[RPBE on rescaled r2SCAN geometries] CuPd in #221, brittle cleavage parallel to the (111) crystallographic plane, cut between atomic planes 0.86 Å apart, with Cu outermost on one side and Pd on the other (remark: not checked against measurements): relaxed cleavage energy (sum over both faces, 1×1 cell) = 2.80 J m⁻², unrelaxed cleavage energy (total for both faces) = 2.92 J m⁻², peak cohesive stress in unrelaxed cleavage, approximated by the stress at r2SCAN's peak-stress opening = 18.4 GPa
[r2SCAN+rVV10] Bi2Te3 in #166, brittle cleavage parallel to the (0001) crystallographic plane, tetradymite structure, cut between atomic planes 2.97 Å apart, with Te outermost on both sides (remark: not checked against measurements): relaxed cleavage energy (sum over both faces, 1×1 cell) = 0.298 J m⁻², unrelaxed cleavage energy (total for both faces) = 0.299 J m⁻², σ_max of the rigid traction–separation curve = 1.21 GPa, opening displacement at peak traction = 0.88 Å
[r2SCAN] Mo in #229, brittle cleavage parallel to the (210) crystallographic plane, cut between atomic planes 0.70 Å apart (remark: not checked against measurements; r2SCAN probably overstates the clean faces' magnetism): relaxed cleavage energy (sum over both faces, 1×1 cell) = 6.72 J m⁻², unrelaxed cleavage energy (total for both faces) = 7.26 J m⁻², σ_max of the rigid traction–separation curve = 41.3 GPa, opening displacement at peak traction = 0.6 Å, unrelaxed work of separation per bond broken = 0.72 eV
[RPBE on rescaled r2SCAN geometries] Ir in #225, (111) cleavage with Mo replacing Ir atoms at the fracture plane, 3.91 Mo per nm² or 1 per 4 primitive cells of the plane, neutral cell, cut between atomic planes 2.22 Å apart (remark: not checked against measurements): energy per unit cross-sectional area to cleave into two relaxed surfaces = 4.40 J m⁻²
[HSE06 on r2SCAN geometries] C in #227, brittle cleavage parallel to the (311) crystallographic plane, cut between atomic planes 0.80 Å apart, reconstructed in a cell of 4.36 × 5.03 Å at 107° (remark: not checked against measurements): relaxed work of separation W_sep for the lowest-energy structure found with r2SCAN (both surfaces combined) = 9.74 J m⁻²
[PBEsol on rescaled r2SCAN geometries] MoC in #187, brittle cleavage parallel to the (10-10) crystallographic plane, WC-type structure, with a stepped cut in a cell of 5.64 × 5.82 Å (remark: not checked against measurements): relaxed work of separation W_sep for the lowest-energy structure found with r2SCAN (both surfaces combined) = 6.43 J m⁻²
[r2SCAN+rVV10 on r2SCAN geometries] NiGa in #221, brittle cleavage parallel to the (100) crystallographic plane, cut between atomic planes 1.44 Å apart, with Ga outermost on one side and Ni on the other (remark: not checked against measurements; r2SCAN probably overstates the clean faces' magnetism): relaxed cleavage energy (sum over both faces, 1×1 cell) = 4.70 J m⁻², unrelaxed cleavage energy (total for both faces) = 4.93 J m⁻², peak cohesive stress in unrelaxed cleavage, approximated by the stress at r2SCAN's peak-stress opening = 25.7 GPa
[r2SCAN] ScN in Fm-3m, cleavage on the (211) plane, with a stepped cut in a cell of 6.36 × 7.79 Å (remark: not checked against measurements; may depend on the slab's thickness): relaxed work of separation W_sep for the lowest-energy structure found with r2SCAN (both surfaces combined) = 5.61 J m⁻²
[r2SCAN+rVV10 on r2SCAN geometries] IrAl3 in P63/mmc, cleavage on the (0001) plane, Na3As-type structure, with a stepped cut in a cell of 8.53 × 8.53 Å at 60° (remark: not checked against measurements; r2SCAN probably overstates the clean faces' magnetism; may depend on the slab's thickness): relaxed work of separation W_sep for the lowest-energy structure found with r2SCAN (both surfaces combined) = 3.11 J m⁻²
[r2SCAN+rVV10 on r2SCAN geometries] TiSi2 in #63, brittle cleavage parallel to the (011) crystallographic plane, C49 structure, axes a < c < b, a corrugated cut whose sides interlock by 0.40 Å, with Si outermost on both sides (remark: not checked against measurements): relaxed cleavage energy (sum over both faces, 1×1 cell) = 3.85 J m⁻²
[r2SCAN+rVV10 on r2SCAN geometries] TiO2 in #136, brittle cleavage parallel to the (111) crystallographic plane, rutile-type structure, with a stepped cut in a cell of 5.46 × 10.69 Å at 102° (remark: not checked against measurements; may depend on the slab's thickness; the clean faces are a reconstruction, which may need heat to form): relaxed work of separation W_sep for the lowest-energy structure found with r2SCAN (both surfaces combined) = 2.93 J m⁻²
[PBEsol on rescaled r2SCAN geometries] PdSi in #62, brittle cleavage parallel to the (101) crystallographic plane, MnP-type structure, axes b < a < c, cut between atomic planes 0.85 Å apart, with Si outermost on both sides (remark: not checked against measurements): relaxed cleavage energy (sum over both faces, 1×1 cell) = 2.92 J m⁻², unrelaxed cleavage energy (total for both faces) = 3.46 J m⁻², peak cohesive stress in unrelaxed cleavage, approximated by the stress at r2SCAN's peak-stress opening = 26.2 GPa
[RPBE on rescaled r2SCAN geometries] TiSi in Pnma, cleavage on the (100) plane, FeB-type structure, axes b < c < a, cut between atomic planes 0.96 Å apart, with Ti outermost on both sides (remark: not checked against measurements): relaxed cleavage energy (sum over both faces, 1×1 cell) = 4.29 J m⁻², unrelaxed cleavage energy (total for both faces) = 4.88 J m⁻², peak cohesive stress in unrelaxed cleavage, approximated by the stress at r2SCAN's peak-stress opening = 27.9 GPa
[r2SCAN+rVV10 on r2SCAN geometries] SiO2 in #152, brittle cleavage parallel to the (10-10) crystallographic plane, α-quartz structure, a corrugated cut whose sides interlock by 1.15 Å, with O outermost on both sides, reconstructed in a cell of 7.31 × 7.31 Å at 96° (remark: not checked against measurements; the slab may have begun to change phase, so it may depend on the thickness; may depend on the slab's thickness): relaxed work of separation W_sep for the lowest-energy structure found with r2SCAN (both surfaces combined) = 2.06 J m⁻²
[PBEsol on rescaled r2SCAN geometries] Rh in Fm-3m, cleavage through a sheet of Ta on Rh sites in the (111) plane, 4.0 Ta per nm² or 1 per 4 primitive cells of the plane, neutral cell, cut between atomic planes 2.19 Å apart (remark: not checked against measurements; may be of another magnetic state): energy per unit cross-sectional area to cleave into two relaxed surfaces = 5.16 J m⁻²
[r2SCAN+rVV10 on r2SCAN geometries] Cu in #225, (100) cleavage with S replacing Cu atoms at the fracture plane, 3.92 S per nm² or 1 per 4 primitive cells of the plane, neutral cell, cut between atomic planes 1.79 Å apart (remark: not checked against measurements): energy per unit cross-sectional area to cleave into two relaxed surfaces = 3.14 J m⁻²